DFT results

[HSE03] GeTe, sheet, -0.5% biaxial strain in its plane: ionization energy = 4.03 eV
[PBE] CrGeTe3, two-dimensional crystal: ionization energy = 4.84 eV
[PBE] BiSbTe3, two-dimensional crystal, -1% biaxial strain in its plane: ionization energy = 5.06 eV
[PBE] WO2, sheet: ionization energy = 6.60 eV
[PBE+SOC] Ti2Se3S3, two-dimensional crystal (remark: doubtful): ionization energy = 5.18 eV
[PBEsol] MnP2GeS6, sheet: ionization energy = 5.35 eV
[r2SCAN] InBiNb2S4Se4, two-dimensional crystal (remark: doubtful): ionization energy = 5.91 eV
[r2SCAN] ZrSSe, two-dimensional crystal, on the lattice of SnSSe: ionization energy = 6.20 eV
[PW91] GeSe, two-dimensional crystal, -1% biaxial strain in its plane: ionization energy = 4.61 eV
[PBE] Ge4SSeTe2, two-dimensional crystal (remark: doubtful): ionization energy = 4.41 eV
[r2SCAN] MoSTe, two-dimensional crystal (remark: doubtful): ionization energy = 4.53 eV
[PBE] SnLaSbTe4, two-dimensional crystal (remark: doubtful): ionization energy = 6.06 eV